DFT results

Calculations on a Si$_{Al}$-v$_{Al}$ pair in wurtzite aluminium nitride (q = 0, point group C1) with PBEsol at r²SCAN's lattice yield a bond length Si-N (the shortest at the defect) of 1.693 Å.